With DFT-r2SCAN, we obtain for CuPt-ordered GaInSb2 (remark: doubtful) a density of states within about 0.2 eV of the Fermi level of 0.010 states/eV per atom.

With LAK, we obtain for the (110) surface of zinc-blende InSb [F-43m] (13.8 Å film) an electron affinity of 3.82 eV. Experiment gives it an electron affinity of 4.59 eV (single crystal, (110) face, photoelectric threshold minus gap).

With PBE+D3(BJ), we obtain for a free-standing 2D crystal of ZrHf2Se6 [C2/m] (1 layer) a mean distance to the nearest neighbour of 2.673 Å, a height between the outermost atoms of 3.183 Å, a lattice constant a of 3.741 Å and a lattice constant b of 19.41 Å.

With PBEsol+D3(BJ), we obtain for a neutral indium-site vacancy (next to 1 P and 3 Sb) in GaIn2P2Sb [P3m1] (24-atom cell, from the pure elements) (remark: doubtful: it includes the strain energy of another functional's geometry) a formation energy of 1.41 eV.

With PBE+D4, we obtain for a (110)-oriented GaB2As3 surface [Cmc21] (10.7 Å film) an electron affinity of 3.82 eV.

With DFT (LDA), we obtain for InAgYNa [P4mm] (remark: doubtful: it includes the strain energy of another functional's geometry) a formation energy of -0.18 eV/atom.

Calculations on CoScSi [Pnma] with DFT-PBEsol yield a formation energy of -0.91 eV/atom.

With DFT-PBEsol, we obtain for a (110)-oriented AlGaTi2 surface [Pmmm] (9.2 Å film) a density of states within about 0.2 eV of the Fermi level of 1.108 states/eV per atom.